| Crystal | Symmetry | Functional | Remark | Energy relative to the composition-weighted average of LuAlF₆ and LuAlH₆ in their Fm-3m forms [meV per atom] |
|---|---|---|---|---|
| LuAlHF₅ | I4mm | DFT-HSE06 | doubtful: the cell and its end members may not have kept one structure | 3.754 |